DFT results

Calculations on AlSbSe3 (space group C2/m) with r2SCAN+D3(BJ) yield an enthalpy of formation of -0.54 eV atom⁻¹.
With AM05, we obtain for CsRbSe (space group P4/nmm) an enthalpy of formation of -1.17 eV atom⁻¹.
With HSEsol, we obtain for NiFe3Ti8 (space group P422) a volume of 14.4 A^3/atom.
With DFT-LDA, we obtain for BeO (space group P42/mnm) a lowest q = 0 optical phonon frequency ν_opt (minus sign if imaginary) of 181.1 cm-1.